First-principles data

- TiZrSiGe (P2₁/m, monoclinic): PET-MAD-S 1.6 (machine-learned potential) mean atomic volume 16.8 Å^3/atom